DFT results

the intermediate in the aqueous cleavage of the Si-Si bond of Si(SiH3)F2-SiH3 (a cluster model of silicon) by OH⁻, 4 further explicit waters, etchant at 1 mol/L, associative path; at this point: adduct by B3LYP-D4/C-PCM => silicon–silicon separation along the bond to the leaving group 2.360 Å, interatomic distance between Si and O in the new bond 1.690 Å, angle of the new bond relative to the bond to the leaving group 119 degrees